1. HfLu2MgO6 [R3]: r²SCAN stiffness matrix element C33 203.6 GPa, stiffness matrix element C44 76.81 GPa, Hill-averaged Poisson ratio 0.283, speed of sound (longitudinal, polycrystalline) 5.421 km/s, transverse acoustic velocity vT in polycrystalline form 2.980 km/s, Debye temperature from elastic wave velocities 427.1 K
2. In2PdY3 [P-3m1]: PBEsol stiffness matrix element C33 120.6 GPa, stiffness matrix element C44 21.60 GPa, Hill-averaged Poisson ratio 0.387, speed of sound (longitudinal, polycrystalline) 3.772 km/s, transverse acoustic velocity vT in polycrystalline form 1.620 km/s, Debye temperature from elastic wave velocities 188.7 K
3. GaTlSSe [P6_3mc]: HSE06+D3(BJ) stiffness matrix element C33 50.05 GPa, stiffness matrix element C44 13.49 GPa, Hill-averaged Poisson ratio 0.259
4. YCaNaF6 [P3]: HSE06 stiffness matrix element C33 150.2 GPa, stiffness matrix element C44 47.63 GPa, Hill-averaged Poisson ratio 0.270, speed of sound (longitudinal, polycrystalline) 5.997 km/s, transverse acoustic velocity vT in polycrystalline form 3.369 km/s, Debye temperature from elastic wave velocities 483.6 K
5. Ga2PtRuTi2 [P-6m2]: PBEsol stiffness matrix element C33 278.2 GPa, stiffness matrix element C44 25.51 GPa, Drude plasma energy ħω_p averaged over directions 4.541 eV, in-plane Drude plasma frequency 4.277 eV, ωp ∥ c 5.026 eV, direction-averaged ρλ 11.16 10⁻¹⁶ Ω m²
6. InSc2YN [P4/mmm]: PBEsol stiffness matrix element C33 229.1 GPa, stiffness matrix element C44 71.37 GPa, Drude plasma energy ħω_p averaged over directions 2.963 eV, in-plane Drude plasma frequency 2.922 eV, ωp ∥ c 3.045 eV, direction-averaged ρλ 20.81 10⁻¹⁶ Ω m²
7. SnSrF6 [R-3]: SG4 stiffness matrix element C33 23.35 GPa, stiffness matrix element C44 20.63 GPa, Hill-averaged Poisson ratio -0.113, speed of sound (longitudinal, polycrystalline) 2.607 km/s, transverse acoustic velocity vT in polycrystalline form 1.935 km/s, Debye temperature from elastic wave velocities 224.7 K
8. FrRbK2OBr2 [I4mm]: PBEsol stiffness matrix element C33 23.60 GPa, stiffness matrix element C44 2.68 GPa, Hill-averaged Poisson ratio 0.306, speed of sound (longitudinal, polycrystalline) 2.446 km/s, transverse acoustic velocity vT in polycrystalline form 1.294 km/s, Debye temperature from elastic wave velocities 132.5 K
9. K5AuO2S [P4/mmm]: PBEsol stiffness matrix element C33 78.33 GPa, stiffness matrix element C44 7.40 GPa, Hill-averaged Poisson ratio 0.302, speed of sound (longitudinal, polycrystalline) 3.768 km/s, transverse acoustic velocity vT in polycrystalline form 2.006 km/s, Debye temperature from elastic wave velocities 222.4 K
10. ZrTi2VGe2 [P4mm]: PBEsol stiffness matrix element C33 286.9 GPa, stiffness matrix element C44 63.18 GPa, Drude plasma energy ħω_p averaged over directions 3.432 eV, in-plane Drude plasma frequency 3.840 eV, ωp ∥ c 2.417 eV, direction-averaged ρλ 12.23 10⁻¹⁶ Ω m²
11. Mo4NbZr [P-3m1]: HSEsol stiffness matrix element C33 251.5 GPa, stiffness matrix element C44 99.51 GPa, Hill-averaged Poisson ratio 0.346, speed of sound (longitudinal, polycrystalline) 5.884 km/s, transverse acoustic velocity vT in polycrystalline form 2.855 km/s, Debye temperature from elastic wave velocities 377.1 K
12. AgPdYGe2 [I-4m2]: HSE06 stiffness matrix element C33 172.5 GPa, stiffness matrix element C44 46.45 GPa, Hill-averaged Poisson ratio 0.325, speed of sound (longitudinal, polycrystalline) 4.576 km/s, transverse acoustic velocity vT in polycrystalline form 2.328 km/s, Debye temperature from elastic wave velocities 292.1 K